| crystal | symmetry | system | functional | result | experiment |
|---|---|---|---|---|---|
| MoAs2 | I4/mmm, tetragonal | - | PBE+D3(BJ) | lattice constant a 3.350 Å; lattice constant c 8.396 Å | - |
| NiAl5 | P2/m, monoclinic | - | r2SCAN | lattice constant a 4.734 Å; lattice constant b 2.803 Å; lattice constant c 6.554 Å; density 3.698 g/cm³; mean distance to the nearest neighbour 2.631 Å; β of the conventional cell 90.74 ° | - |
| MgCu5S6 | Cm, monoclinic | substitutional aluminum impurity at the copper site (Al_{Cu}) (site 1 of 5), 6.67% Al substitution | PBE | lattice constant a 14.07 Å; lattice constant b 3.740 Å; lattice constant c 8.952 Å; mean distance from the doped site to its 4 nearest neighbours 2.294 Å; change in volume per atom 0.866 % | - |
| Cd6S3Te2Se | P31m | As substituting for S, 1 in 9 | PBE | lattice constant a 7.572 Å; lattice constant c 7.247 Å; mean distance from the doped site to its 4 nearest neighbours 2.607 Å; change in volume per atom 0.450 % | - |
| Ba2CaWO6 | I4/m | La substituting for Ba, 1 in 6 | PBEsol | lattice constant a 5.884 Å; lattice constant c 8.348 Å; mean distance from the doped site to its 12 nearest neighbours 2.900 Å; change in volume per atom -1.072 % | - |
| Si3C | Imm2, orthorhombic | substitutional boron impurity at the silicon site (B_{Si}) (site 1 of 3), 8.33% B substitution | r2SCAN | lattice constant a 3.260 Å; lattice constant b 11.45 Å; lattice constant c 6.006 Å; mean distance from the doped site to its nearest neighbour 1.703 Å; change in volume per atom -5.782 % | - |
| gamma-CuBr | F-43m | - | PBE | lattice constant a 5.726 Å; density 5.076 g/cm³; mean distance to the nearest neighbour 2.479 Å; mean distance from Cu to its 4 nearest neighbours 2.479 Å | a = 5.692 Å (sphalerite, 300 K), density = 5.05 g/cm³ |
| FeNiB2 | Amm2, orthorhombic | substitutional aluminum impurity at the nickel site (Al_{Ni}), site fraction 1/6 | PBE | lattice constant a 2.989 Å; lattice constant b 2.942 Å; lattice constant c 7.401 Å; mean distance from the doped site to its 7 nearest neighbours 2.238 Å; change in volume per atom 1.512 % | - |